DFT results

Task: estimate the r2SCAN-D4/SMD//B3LYP-D4 result for aqueous Si-N bond scission in Si(NHSiH$_3$)$_3$-NH$_2$ (a cluster representing silicon nitride) by H$_3$PO$_4$ in the presence of H$_3$O⁺ (associative reaction path, 1 M etchant as a preformed complex, 3 added explicit waters) (remark: this method missed its lab check; the change with temperature is unreliable; ωB97M-V's Si-N barriers are far below those from measured etch rates).
Answer: per-bond log10 TST rate (rate in s⁻¹) for 1 M preassociated etchant at T = 160 °C 9.4